DFT-LDA run on AuBiZr2O6 (P4/mmm, No. 123), at 3 gigapascals finished: V/N = 13.1 Å³/atom